Calculated properties

With PBE0-D3(BJ)//ωB97X-D3(BJ), we obtain for the SiF$_2$I + Cl⁻ channel of DEA to gaseous SiF$_2$ClI (remark: not checked against measurements) a thermochemical threshold energy at 0 K of 1.14 eV. With PBE0-D3(BJ)//ωB97X-D3(BJ), we obtain for the gas-phase dissociative ionization e⁻ + AlMe(hfac) → Al(hfac) + CH3⁺ + 2 e⁻ (hfac: hexafluoroacetylacetonato) (remark: not checked against measurements) a thermochemical threshold energy at 0 K of 13.06 eV. With CCSD(T)//ωB97X-D3(BJ), we obtain for the gas-phase dissociative ionization e⁻ + SiMe(OH)2 → Si(OH)2 + CH3⁺ + 2 e⁻ (remark: not checked against measurements) a thermochemical threshold energy at 0 K of 11.48 eV. With r2SCAN-D4//ωB97X-D3(BJ), we obtain for the gas-phase dissociative electron attachment e⁻ + iPr-fmd → (CH3)2CHNCNCH(CH3)2⁻ + H (parent molecule: the neutral radical of the N,N'-diisopropylformamidinato ligand) (remark: not checked against measurements) a thermochemical threshold energy at 0 K of 1.77 eV.